Calculated properties

When monoclinic La2AuSi2 in C2/m, no. 12 is calculated with r²SCAN, the avg. distance from Au to its 3 NNs is 2.536 angstrom.